{"formula": "RuO2H", "sg": "No. 31", "xc": "r²SCAN", "net spin moment [μB per atom]": 0.25}